Simulation summary

orthorhombic W3CoB3 [Cmcm, No. 63]
functional: DFT-r2SCAN
unscreened intraband plasma energy: 3.28 eV
minimum unscreened plasma energy over polarizations: 2.72 eV
absorptance averaged over the solar spectrum in the opaque limit: 40 %
luminous transmittance T_lum for a 10 nm thin film: 18 %
width of the photon-energy range with hyperbolic dispersion: 0.00 eV
avg. Im ε_inter for λ from 800 to 2500 nm: 50